According to HSE06, O7Tl4V2 in P-3m1, No. 164 has a calculated minimum direct energy gap of 3.47 eV, a ρ of 6.96 g/cm3 and an energy relative to competing phases of -5 meV per atom. When O7Tl4V2 (phase not stated) is measured, the density is 8.21 g/cm³ (292 K).
According to HSE06, Ga2S4Sr in Cccm, No. 66 has a calculated minimum direct energy gap of 3.94 eV.
According to HSE06, InLiSeTe in I2_12_12_1, No. 24 has a calculated minimum direct energy gap of 2.40 eV and a calculated electronic band gap E_g with SOC included of 2.15 eV.
At the HSE06 level, Na3InCl6 in P-31c shows a calculated minimum direct energy gap of 5.40 eV.
According to HSE06, rhombohedral C60 polymer (C) in R-3m, No. 166 has a calculated minimum direct energy gap of 1.45 eV. In experiments on C (diamond, Fd-3m), the smallest direct gap is 7.02 eV (single crystal, 295 K, reflectance).
At the r2SCAN+rVV10 level, InK3Sb2 in Ibam, No. 72 shows a calculated minimum direct energy gap of 1.22 eV and a calculated electronic band gap E_g with SOC included of 1.01 eV.
According to HSE06, BaGe2P2 in P4_2mc, No. 105 has a calculated minimum direct energy gap of 1.29 eV.
According to HSE06, Mn2Sb2Sr in P-3m1, No. 164 has a calculated minimum direct energy gap of 2.02 eV.
According to r2SCAN, Nb2O9Sr3Zn in P-3m1, No. 164 has a calculated minimum direct energy gap of 3.58 eV.
According to HSE06, BeGa2N4Si in I-4, No. 82 has a calculated minimum direct energy gap of 4.70 eV and a calculated electronic band gap E_g with SOC included of 4.69 eV.
According to HSE06, AsH3O3 in R3, No. 146 has a calculated minimum direct energy gap of 6.61 eV, a calculated electronic band gap E_g with SOC included of 6.36 eV, a ρ of 2.20 g/cm3 and an energy relative to competing phases of 22 meV per atom.
According to HSE06, Cd2MgO3 in Cmc2_1, No. 36 has a calculated minimum direct energy gap of 2.26 eV, a ρ of 5.63 g/cm3 and an energy relative to competing phases of 39 meV per atom.
At the HSE06 level, Li3NdSe3 in R-3, No. 148 (remark: 4f levels left out) shows a calculated minimum direct energy gap of 3.55 eV and a calculated electronic band gap E_g with SOC included of 3.09 eV.
According to HSE06, Tb2SnS5 in Pbam (remark: 4f levels left out) has a calculated minimum direct energy gap of 0.99 eV and a calculated electronic band gap E_g with SOC included of 0.93 eV.
According to HSE06, CdHg2Se2Te in Cmc2_1, No. 36 has a calculated minimum direct energy gap of 0.46 eV and a calculated electronic band gap E_g with SOC included of 0.29 eV.
At the r2SCAN level, Ac5Ir2O12 in C2/m, No. 12 shows a calculated minimum direct energy gap of 0.29 eV.